DFT results

a-Al₂O₃ (7.2 OH/nm²), reaction InCp → In* + C5H5* (InCp = (cyclopentadienyl)indium), 1.11 nm² of surface per supercell by HSE06-D3(BJ)//r2SCAN+rVV10 (remark: r2SCAN+rVV10 missed its lab check on barriers; a higher saddle may lie on the way; one patch of a glass that a learned potential made; other bonds change too; the slab has a lower form) -> energy of the transition state with respect to the separated reactants -0.18 eV
α-cristobalite SiO2(101) with 4.9 single silanols per nm², reaction O-H* + BCl3 → O-BCl2* + HCl (first ligand exchange), 1.63 nm² cell by r2SCAN+rVV10 (remark: this method missed its lab check on barriers; a lower path may exist; other bonds change too) -> E_TS − E(separated reactants) -0.32 eV, reverse activation energy from the adsorbed products 0.74 eV